DFT results

At the GGA-PBEsol level, corundum-type indium sesquioxide (-1.6% equibiaxial strain in (0001)) shows a lattice constant a of 5.430 Å, a lattice constant c of 14.81 Å, a density of 7.316 g/cm³, a mean distance to the nearest neighbour of 2.118 Å, a shortest distance from O to its first shell of neighbours of 2.118 Å and a longest distance from O to its first shell of neighbours of 2.248 Å. Experimentally, unstrained In2O3 (corundum type, R-3c) has a = 5.49, c = 14.52 Å. Experimentally, unstrained In2O3 (rhombohedral, R-3c) has a density of 7.31 g/cm³ (calculated from the unit cell).
At the HSE06@PBE level, a sheet of AgBiCl4 (on the lattice of NaBiCl4) shows an ionization energy of 7.40 eV.
According to LAK, KNi2PBr (space group #107) (at p = 2 GPa) has a volume of 20.0 Å³/atom.
At the LAK level, PbNdZnTaO6 (space group #216) shows a largest spin moment on one atom of 2.950 μB.
According to rigid-ion Morse (force field), MgZn2O3 (space group #156) has a volume of 11.8 Å³/atom.
According to r2SCAN meta-GGA, VNbCN (space group #25) has a volume of 11.6 Å³/atom.
According to GGA-PBEsol, a 2D form of Sn3Ge5S4Se4 (remark: doubtful) has an electron affinity of 4.00 eV.
According to WC, Pb2ZrHfO6 (space group #160) (+1.6% uniaxial deformation along [0001]) has a hole mass (harmonic mean over directions) of 0.931 m_e.
According to GGA-PBEsol, Ni3Cu3Sn2 (space group Pm) has a density of states within about 0.2 eV of the Fermi level of 0.484 states/eV per atom.
At the HSE06 hybrid DFT level, ordered In0.5Al0.5Sb (space group #122) (+1% equibiaxial strain in (001)) shows a computed smallest direct gap of 1.089 eV.
At the DFT-LDA level, a 2D form of titanium diselenide (TiSe2) shows a computed smallest direct gap of 0.708 eV.
At the SevenNet-l3i5 (machine-learned potential) level, CrMoCSi (space group #160) shows a formation energy of -0.16 eV/atom.
According to GGA-PBE, Sn4SSe3 (space group Pm) has a mean electron effective mass of 0.16 m_e.
According to r2SCAN meta-GGA, GaY3N4 (space group #215) has a volume of 16.4 Å³/atom.
At the HSE06 hybrid DFT level, LiLa2FeO6 (space group #148) (+1.2% equibiaxial strain in (0001)) shows a net magnetic moment of 0.30 μB/atom.
According to r2SCAN meta-GGA, sodium bromide (NaBr) (space group #221) (fixed NaCl cell) has a computed band gap of 4.38 eV. In the lab, unstrained NaBr (NaCl structure, Fm-3m) shows a band gap of 7.5 eV.
According to PET-OMat-S (machine-learned potential), ordered Sn0.0625Ge0.3125Si0.625 (space group #1) (-2.4% uniaxial deformation along [010]) has a volume of 21.8 Å³/atom.
At the GGA-PBE level, TiHfSi (space group P63/mmc) shows a volume of 16.8 Å³/atom.
At the GGA-PBE level, AuCr2MnO4 (space group #12) shows a mean distance from the Mn site to its 2 nearest neighbours of 1.971 Å.
At the PET-MAD-S 1.6 (machine-learned potential) level, Ga4InP4As (space group #160) (remark: without LO-TO splitting) shows a highest zone-center phonon frequency of 383 cm-1.
According to MACE-MPA-0 (machine-learned potential), CoCu2 (space group I4/mmm) has a volume of 11.6 Å³/atom.
According to EAM (force field), ordered W0.2Mo0.8 (space group #69) (shear strain of +1.8% between the [001] and [010] directions) has an energy relative to the unstrained cell of 2.333 meV/atom and a shear stress of 2.637 GPa.
At the MACE-MPA-0 (machine-learned potential) level, TiMo2 (space group #69) (+1.5% equibiaxial strain in (010)) shows a volume of 16.0 Å³/atom.
At the GGA-PBEsol level, Al2TaBiO8 (space group #3) shows a formation energy of -2.41 eV/atom.
At the HSE06@PBE level, PbCdTe2 (space group R3m) shows a computed smallest direct gap of 1.895 eV.
According to MACE-MPA-0 (machine-learned potential), Cr2VTe4 (space group C2/m) (-2% biaxial strain in the (001) plane) has a volume of 23.7 Å³/atom.
At the revPBE level, CuZnO2 (space group #46) (remark: doubtful) shows a volume of 12.4 Å³/atom.
According to HSEsol, Ba2ZrTiO6 (space group #225) (relaxed from Fm-3m) has a computed smallest direct gap of 3.794 eV.
According to GGA-PBE, Ta6V3Ni3C2 (space group Imm2) has a volume of 13.7 Å³/atom.
According to MS2, ordered Sn0.75Si0.25 (space group #115) (-0.8% uniaxial deformation along [110]) has an energy relative to the unstrained cell of 0.350 meV/atom and a uniaxial stress, positive in tension of -0.443 GPa.
According to MACE-MPA-0 (machine-learned potential), MnSiCO (space group Cm) (+0.75% biaxial strain in the (001) plane) has an energy relative to the unstrained cell of 1.087 meV/atom and a mean in-plane stress, positive in tension of 1.927 GPa.
According to PBE+U, KZnVF7 (space group #63) has a formation energy of -2.92 eV/atom.